| compound | symmetry | case | functional | remark | result |
|---|---|---|---|---|---|
| ScNiGa2 | Cmcm | - | DFT-r2SCAN | - | highest lattice vibrational frequency 279 1/cm; mean vibrational frequency 178 1/cm; ΘD from the first moment of the phonon DOS 342 K; largest gap in the phonon spectrum 0 1/cm; zero-point vibrational energy 33.1 meV per atom; isochoric specific heat capacity (298 K) 0.384 kJ/(kg K) |
| monoclinic digallium pentatelluride | Cc | holes in the valence band | r2SCAN + spin-orbit coupling | The undoped crystal's own electrons and holes change the coefficient by 10 μV/K or more up to 10¹⁹ per cm³ at 900 K, and the second set's often at heavier doping and lower temperature too. Those values hang on the gap, and on giving electrons and holes the same relaxation time. r2SCAN usually makes a gap too narrow. HSE06 gives these bands a gap of 1.11 eV | maximum power factor divided by relaxation time at 300 K 22 ×10¹⁰ W/(m K² s); maximum power factor divided by relaxation time at 600 K 35 ×10¹⁰ W/(m K² s); maximum power factor divided by relaxation time at 900 K 43 ×10¹⁰ W/(m K² s) |
| double perovskite WCoCa2O6 | - | - | r2SCAN+U | - | magnetic moment 0.00 μB/atom |
| monoclinic calcium magnesium selenide (Ca5MgSe6) | C2/m | - | r2SCAN+rVV10 | - | rms vibrational amplitude of Se in the a direction at 298 K 0.091 Å; b-axis RMS displacement of Se at 298 K 0.090 Å; Se c-axis RMS displacement at 298 K 0.091 Å |